{"formula": "initially bare NbN(100), after replacing 1.3 N per nm² by O", "case": "0.78 nm² cell", "xc": "r2SCAN+rVV10", "remark": "a rebuilt layer, which a real surface needn't reach; from a provisional projection", "initial-state average ICOHP of the back bonds to N left unbroken, for surface Nb that gains 1 added O neighbours [eV]": -3.57, "final-state average ICOHP of the unbroken back bonds to N of surface Nb atoms having 1 added O neighbors [eV]": -3.59}
{"formula": "VN(100) from a bare start, with 1.5 N per nm² substituted, each by 3 Cl", "case": "0.67 nm² cell", "xc": "r2SCAN+rVV10", "remark": "from a provisional projection; its electronic state is in doubt", "initial-state average ICOHP of the back bonds to N left unbroken, for surface V that gains 1 added Cl neighbors [eV]": -3.49, "final-state average ICOHP of the unbroken back bonds to N of surface V atoms having 1 added Cl neighbors [eV]": -3.21}
{"formula": "ZrN(100) from a bare start, with 1.2 N per nm² substituted, each by 2 O", "case": "0.84 nm² cell", "xc": "r2SCAN+rVV10", "remark": "from a provisional projection", "initial-state average ICOHP of the back bonds to N left unbroken, for surface Zr that gains 1 added O neighbours [eV]": -3.51, "final-state average ICOHP of the unbroken back bonds to N of surface Zr atoms having 1 added O neighbors [eV]": -3.74}
{"formula": "amorphous Si2N2O whose surface holds 1.7 NH2, 3.4 OH and 3.4 NH per nm², following adsorption of 5.1 HF per nm²", "case": "1.18 nm² cell", "xc": "r2SCAN+rVV10", "remark": "a rebuilt layer, which a real surface needn't reach; from a provisional projection; one patch of a glass that a learned potential made; the starting surface has a lower form", "average ICOHP of the intact Si–N back bonds before surface modification (lifted surface Si bonded to 1 added F) [eV]": -8.19, "mean post-modification ICOHP of the unbroken back bonds to nitrogen for a lifted surface silicon atom bonded to 1 of the added fluorine atoms [eV]": -8.44}